Simulation summary

According to DFT (r2SCAN), the 24 Zn atoms in amorphous InGaZnO4 of low density (4.75 g/cm³) (defect-free, quenched sample 4) (remark: such values missed their lab check; a learned potential made the glass) has a mean size of the quadrupole coupling C_Q of ⁶⁷Zn (over all) of 27.0 MHz and a mean size of the quadrupole coupling C_Q of ⁶⁷Zn (over the 22 bonded to 4 O) of 25.0 MHz.
At the rev-vdW-DF2//r2SCAN+rVV10 level, CH₂F₂ on OH/H-terminated Si(100)-(2×1), one of each per dimer, with the OH groups all on one side of the dimer row (adsorbed without dissociation, 0.85/nm²) (remark: not checked against measurements) shows an adsorption energy (negative if bound) of -0.28 eV.
At the r2SCAN with HSE06 band edges level, a substitutional Cu impurity in diamond-cubic germanium (remark: an unsure finite-size correction; spin-orbit coupling matters here, and is left out; less sure for a partly filled d or f shell; a charge may not be stable; this method missed its lab check) shows a transition level above valence band (-2/-3) of 0.75 eV and a transition level below conduction band (-2/-3) of 0.01 eV.
At the optB88-vdW//rev-vdW-DF2 level, CH2CHCH adsorbed on Si-terminated C54-TiSi2(111) (remark: the same calculation in rev-vdW-DF2 missed its lab check) shows a formation energy (against CH4(g) and H2(g)) of 2.74 eV.
According to rev-vdW-DF2, the step in which adsorbed RhHF₅ and adsorbed H react to give adsorbed RhF₅ and adsorbed H₂ on Rh(111) (remark: this method missed its lab check; only an estimate, as no saddle converged) has an activation barrier from the separately adsorbed reactants of 0.57 eV.
According to ωB97X-D3(BJ), the reactant complex of the gas-phase reaction Zr(N(CH3)2)4 + HOSiH2OSiH2OH → Zr(OSiH2OSiH2OH)(N(CH3)2)3 + HN(CH3)2 (singlet; second reactant: a molecular model of a pair of neighbouring silanols; surface modeled: silica) has a H-N distance (bond that the reaction forms) of 1.91 Å and a H-N Mayer bond order (bond that the reaction forms) of 0.07.
According to PBEsol on r2SCAN geometries, dissolved Al in TiB2 (space group P6/mmm) (rich limits set by the pure elements or spontaneous vacancies, ignoring other compounds) (remark: the same calculation in r2SCAN missed its lab check; may not be converged with the cell's size; this route is in doubt) has an equilibrium activation energy of diffusion by Ti vacancies, from its most stable site (Ti-rich) of 11.72 eV and an equilibrium activation energy of diffusion by Ti vacancies, from its most stable site (B-rich) of 7.93 eV.
According to ωB97M-V//PBE0-D3(BJ), the gas-phase reaction ZnH(vinyl) → Zn + C2H4 (remark: not checked against measurements; spin-contaminated) has an activation enthalpy at 298 K (one step) of 328.6 kJ/mol, a Gibbs energy of activation at 298 K and 1 bar (one step) of 326 kJ/mol, a Gibbs energy of activation at 500 K and 1 bar (one step) of 324 kJ/mol and a Gibbs energy of activation at 700 K and 1 bar (one step) of 323 kJ/mol.